Computed values

## (111) surface of iridium with 25% of its fcc hollows occupied by oxygen in a 2×2 superstructure, surface Ir atom (bonded to 9 Ir, and to Cl of the adsorbate; 1.2 Å below the adsorbate-free surface's top heavy atom; one of 2 alike) beside intact adsorbed WCl5, adsorbed at an areal density of 0.98/nm²
r2SCAN on r2SCAN+rVV10 geometries results
remark: a bond of the surface opens
ground-state q_Bader(Ir): 0.09 e
atoms-in-molecules (AIM) charge on Ir with the core vacancy present and its charge counted: -0.08 e
peak-to-peak variation of the initial-state iridium 4f7/2 shift among like atoms: 0.23 eV